r2SCAN molecular dynamics gives one impact of a neutral 50 eV Ar atom on AlN(0001) with every top Al capped, three quarters by NH2 and one quarter by NH3 (incident along the normal, on a line that passes 0.88 Å from H 0.5 Å above the top and 0.77 Å from H 0.3 Å above the top, slab at 0 K) (remark: one trajectory, not a mean) a max. Ar depth relative to the highest host atom (positive below, negative above) of 1.68 Å, a smallest projectile–Al internuclear distance during the collision of 1.96 Å, a smallest projectile–H internuclear distance during the collision of 1.61 Å, a smallest projectile–N internuclear distance during the collision of 1.48 Å, a maximum recoil energy of any N target atom of 7.68 eV and a maximum recoil energy of any Al target atom of 14.72 eV.